Simulation summary

Crystal	System	Theory	Remark	Result
gas-phase reaction SiCl3(O2CH) → SiCl3 + O2CH	-	a collision-limit estimate on ωB97M(2)//PBE0-D3(BJ)	not checked against measurements	log10 of the upper limit to the high-pressure-limit rate constant (s⁻¹) at 200 °C -35.2; log10 of the upper limit to the high-pressure-limit rate constant (s⁻¹) at 300 °C -25.7; log10 of the upper limit to the high-pressure-limit rate constant (s⁻¹) at 400 °C -19.0
bare (0001) β-Si3N4	C atom (bonded to 3 H and Al) of intact adsorbed AlMe3, coverage 0.67 × 10¹⁴ cm⁻²	HSE06 ΔSCF on r²SCAN+rVV10 geometries	not checked against measurements; the surface is metastable, as it has a lower form; at best metastable, as a reacted form is lower	C 1s core-level shift with respect to C bound to 3 H and Al in gaseous TMA 0.92 eV
low-cristobalite SiO2 (101) facet terminated by single silanols at 4.9/nm²	Cl atom (in Cl2HfO; bonded to Hf; accepting an H bond from O; one of 2 alike) of the adsorbed product of the step O-HfCl3* + O → O-HfOCl2* + Cl (earlier: HfCl4 binds at O-H and loses Cl as HCl), coverage 0.61 × 10¹⁴ cm⁻²	r²SCAN+rVV10	the product may have lower forms	bonded Cl–Hf distance 2.38 angstrom; H-bond distance as acceptor, measured to the H on the donor O 2.28 angstrom; z − z(top heavy atom of the adsorbate-free surface) 2.0 angstrom
gaseous SnCl(OH)2	name: chlorodihydroxotin	CCSD(T)//ωB97X-D3(BJ)	not checked against measurements	first vertical ionization energy 9.18 eV; AIE 8.25 eV; E(neutral) − E(anion) with both at the neutral equilibrium geometry 2.67 eV; EA (adiabatic) 3.50 eV; vertical detachment energy (VDE) of the anion 4.19 eV
isolated Ne⁰–Lu⁰ atom pair	lowest state found, referenced to the free atoms	scalar-relativistic r²SCAN	not checked against measurements	pair interaction energy at an interatomic distance of 2 Å 1.103 eV; pair interaction energy at an interatomic distance of 2.2 Å 0.600 eV; pair interaction energy at an interatomic distance of 2.4 Å 0.362 eV; pair interaction energy at an interatomic distance of 2.6 Å 0.214 eV; pair interaction energy at an interatomic distance of 2.8 Å 0.128 eV; pair interaction energy at an interatomic distance of 3 Å 0.075 eV
zinc-blende BN	copper interstitial, q = +1, no scattering by free electrons or holes	r²SCAN + T-matrix and Boltzmann transport	this method missed its lab check on dopants that give free carriers; the defect's scattering is probably a little low; may not be converged in the phonon mesh	lattice thermal conductivity at 300 K for a defect concentration of 1 × 10¹⁷ cm⁻³ 809 W/m·K; κ_lat(300 K) at a defect concentration of 1×10¹⁸ cm⁻³ 774 W/m·K; phonon contribution to the thermal conductivity at 300 K with 1 × 10¹⁹ defects per cm³ 603 W/m·K; κL at 300 K with 1 × 10²⁰ defects/cm³ 235 W/m·K
CH2CHCC on Mo(110)	-	rev-vdW-DF2	this method missed its lab check	formation energy ΔEf with respect to gaseous CH4 and H2 2.70 eV
amorphous-phase InGaZnO4	O atom (bonded to 1 In, 1 Ga and 2 Zn; 3.01 Å from the defect) at an O vacancy (charge +2; the missing O was bonded to 1 In, 1 Ga and 1 Zn; nearest metals Ga at 2.3 Å, In at 2.5 Å, Zn at 2.7 Å, Ga at 2.7 Å and Ga at 3.2 Å)	r2SCAN meta-GGA	not checked against measurements; a learned potential made the glass; without the cell's charged background, about 0.2 eV higher per unit of positive charge; with the core hole its sign may differ	initial-state O 1s core-level binding energy shift relative to the O average in the defect-free film 0.35 eV; defect-induced initial-state shift in the O 1s binding energy of the same atom 0.23 eV